Task: estimate the r2SCAN result for AgZn2In2 (space group C2/c).
Answer: average net Bader charge per Ag atom -0.33 e, average net Bader charge per Zn atom -0.04 e and average net Bader charge per In atom 0.20 e